Computed values

Formula; Symmetry; System; Functional; Defect formation energy [eV]
Zr3NiPt2; Cmcm; neutral Ni vacancy, Ni-rich; r2SCAN meta-GGA; 2.16
orthorhombic Ag₂As₃Sr₃; Cmcm, #63; neutral Sr-site vacancy, Sr-rich; r2SCAN meta-GGA; 4.88
Tl4Ru4O13; R-3m; neutral O vacancy, O-rich; r2SCAN meta-GGA; 1.33
monoclinic Al₂In₆N₁₀SnZn; P2₁, #4; neutral N-site vacancy, N-rich; r2SCAN meta-GGA; 0.89
pyrochlore Gd₂O₇Pd₂; -; neutral O-site vacancy, O-rich; HSE06 hybrid DFT; 1.91
orthorhombic AgHg₂Zr₃; Cmmm, #65; neutral Ag-site vacancy, Ag-rich; r2SCAN meta-GGA; 1.50
trigonal NiO₆Pa₂; P321, #150; neutral O-site vacancy, O-rich; r2SCAN+U; 5.77
rhombohedral Bi₂Li₄Te₃Th₂; R3̄m, #166; neutral Te-site vacancy, Te-rich; r2SCAN+D4; 4.17
triclinic CaMgMo₆S₈; P1̄, #2; neutral S-site vacancy, S-rich; r2SCAN+rVV10; 3.76
Li12Mg3Zr6N14; P-3; neutral N vacancy, N-rich; r2SCAN meta-GGA; 4.33
LiBTeO5; P21/c; neutral O vacancy, O-rich; r2SCAN meta-GGA; 2.22
orthorhombic Hf₂Sn; Pnma, #62; neutral Hf-site vacancy, Hf-rich; r2SCAN meta-GGA; 1.82
rhombohedral As₆CaLa₄NaPt₆; R3̄, #148; neutral La-site vacancy, La-rich; r2SCAN meta-GGA; 5.70
monoclinic Hf₄NO; P2₁/c, #14; neutral N-site vacancy, N-rich; r2SCAN meta-GGA; 3.74
tetragonal NiPt₂V; I4/mmm, #139; neutral Ni-site vacancy, Ni-rich; r2SCAN meta-GGA; 1.02
orthorhombic Os₃Si₄WY₂; C222, #21; neutral Y-site vacancy, Y-rich; r2SCAN meta-GGA; 4.81
orthorhombic As₂Se₇Sr₁₀; Pnnm, #58; neutral Se-site vacancy, Se-rich; r2SCAN meta-GGA; 5.05
monoclinic InO₄Pa; C2/c, #15; neutral O-site vacancy, O-rich; r2SCAN meta-GGA; 4.48
triclinic S₁₆Se₁₃Ti₂W₈; P1̄, #2; neutral W-site vacancy, W-rich; r2SCAN+rVV10; 6.72
Ti3Cu2Ag; P4/nmm; neutral Cu vacancy, Cu-rich; r2SCAN meta-GGA; 1.18
triclinic AuLaO₆Y₂; P1̄, #2; neutral O-site vacancy, O-rich; r2SCAN meta-GGA; 2.38
orthorhombic Cr₃Mg₂N₅; Cmc2₁, #36; neutral N-site vacancy, N-rich; r2SCAN meta-GGA; 2.70
cubic Al₃Lu₃O₁₂V₂; Ia3̄d, #230; neutral Al-site vacancy, Al-rich; r2SCAN meta-GGA; 4.98
cubic CoRuTa₂; Fm3̄m, #225; neutral Co-site vacancy, Co-rich; r2SCAN meta-GGA; 0.24